| Formula | Case | Theory | Remark | Result |
|---|---|---|---|---|
| Ge vacancy near the SiO2/strained Si0.5Ge0.5(001) interface (in-plane lattice parameter of Si) | 3.7 Å into the Si0.5Ge0.5 from interface 1, at a site bonded to 1 Ge + 3 Si | TASK | one site in one model; the same calculation in HSE06 missed its lab check | defect transition level (0/-1) above E_V of Si0.5Ge0.5 0.40 eV; defect transition level (-1/-2) above E_V of Si0.5Ge0.5 0.55 eV |
| N on Si's site near the interface of pseudomorphic Si0.5Ge0.5 on Si(001) | 3.1 Å into the Si from interface 1 | r2SCAN | one site in one model; the same calculation in HSE06 missed its lab check | defect transition level (0/-1) above E_V of Si0.5Ge0.5 0.17 eV |